DFT results

When an isolated Mn adatom on Cu(110) under 1.5% biaxial tensile strain is calculated with r2SCAN+rVV10, the ΔE_ex (exchange with a surface atom) is -0.168 eV.
We ran PBEsol on a single W adatom on the Pd(100) surface (remark: the adatom is metastable, as it's lower once it enters or rearranges the surface) and found that its ΔE_ex (exchange with a surface atom) is -1.659 eV.
When an isolated Au adatom on Al(111) under 3% biaxial tensile strain is calculated with r2SCAN+rVV10, the ΔE_ex (exchange with a surface atom) is 0.001 eV.
When a single Nb adatom on the W(211) surface is calculated with PBEsol, the ΔE_ex (exchange with a surface atom) is 0.226 eV.
We ran PBEsol on a single Co adatom on Ru(0001) with Ge in a quarter of its top layer (remark: the added element's arrangement is assumed) and found that its ΔE_ex (exchange with a surface atom) is -1.331 eV.
We ran r2SCAN+rVV10 on a single W adatom on Ta(110) with Cu in a quarter of its top layer (remark: the added element's arrangement is assumed) and found that its ΔE_ex (exchange with a surface atom) is -1.974 eV.
When a single Co adatom on Au(100) is calculated with r2SCAN+rVV10, the ΔE_ex (exchange with a surface atom) is -0.115 eV.
When a single Cr adatom on the Ag(100) surface is calculated with r2SCAN+rVV10, the ΔE_ex (exchange with a surface atom) is -0.240 eV.